Simulation summary

transition-state theory on ωB97M-V//r2SCAN+rVV10 gives H2 adsorbed on a full inhibitor layer of acetylacetone (enol) (bound by Hacac + NH2* → C5H7O2* + NH3; 3.4 per nm²) on a-Si3N4 surface bearing 4.3 NH2 groups and 4.3 NH groups per nm² (in-plane cell area 1.16 nm², pressure of the gas 10 Pa) (remark: r2SCAN+rVV10 missed its lab check on layers' densities and losses; one patch of a glass that a learned potential made; the slab has a lower form) a log10 of the equilibrium fractional coverage by the intact molecule, ignoring reactions (250 °C) of -7.6. transition-state theory on optB88-vdW//r2SCAN+rVV10 predicts that aniline adsorbed on Si0.5Ge0.5(100), with OH on each dimer's Si and H on its Ge, on alternate sides of the row (in-plane cell area 1.22 nm², pressure of the gas 10 Pa) (remark: not checked against measurements; one random arrangement of the alloy) has a log10 of the equilibrium fractional coverage by the intact molecule, ignoring reactions (250 °C) of -6.0.